Within PBEsol on r2SCAN+rVV10 geometries, a substrate-free (100) film of beta-Ga$_2$O$_3$ (C2/m) made up of 6 cationic layers (indexed on a 12.2 × 3.0 × 5.8 Å cell, 2×1 cell, bare, doped with 2 N for O and 1 O vacancy per 35 Å² cell, dopants in the middle layers) (remark: not checked against measurements) is found to have a N dopant formation energy with NH$_3$ as the source and H$_2$O as the sink of 1.945 eV per N and an absolute change on doping in the vacuum-level difference between the two faces of 1.19 eV.

a free-standing Hf$_{0.5}$Zr$_{0.5}$O$_2$ slab (parent phase: antipolar orthorhombic Pbca, orientation: (001), cation layers: 6) (indexed on a 10.0 × 5.2 × 5.1 Å cell, Hf and Zr in alternate planes, bare, doped with 2 N for O and 1 O vacancy per 53 Å² cell, dopants in the outermost cation layer) was studied in r2SCAN+rVV10 (remark: not checked against measurements; includes a lasting rearrangement of the host), where its N dopant formation energy with NH$_3$ as the source and H$_2$O as the sink equals 2.599 eV per N and its doping-induced change in the vacuum level difference (dopant-side surface minus opposite surface) equals 0.29 eV.

a free-standing (101) film of 6 cation layers cut from anatase (I41/amd) TiO2 (2×1 cell, bare, doped with 1 N for O and 1 F for O per 39 Å² cell, dopants in the second cation layer) was studied in r2SCAN+rVV10 (remark: not checked against measurements), where its E$_{sol}$, N from HF and NH$_3$, H$_2$O given off equals 1.504 eV per N and its doping-induced change in the vacuum level difference (dopant-side surface minus opposite surface) equals -0.18 eV.

a free-standing (001) slab of polar orthorhombic (Pca21) ZrO$_2$ with 6 cation layers (polar axis c, 1×2 cell, with 2 × (OH⁻ added on the positive face and H⁺ added on the negative face), doped with 1 N for O and 1 F for O per 53 Å² cell, dopants in the outermost cation layer at the polarization's negative face) was studied in one-shot HSE06 on r2SCAN+rVV10 orbitals and geometries (remark: not checked against measurements), where its E$_{sol}$, N from HF and NH$_3$, H$_2$O given off equals 0.044 eV per N.